Computed values

compound; system; method; remark; shortest bond from adsorbate F to surface Al [Å]
atomic F adsorbed on bare α-Al2O3(0001); coverage 0.73 per nm²; r2SCAN+rVV10; the gap nearly closes, so it's sensitive to the cell and method; 1.66